DFT results

Calculations on Ga2SrBa8 [C2/m] with DFT-r2SCAN yield a net moment of 0.15 μB/atom.
With DFT-r2SCAN, we obtain for Sn2Ba4F [I4/mmm] a net moment of 0.00 μB/atom.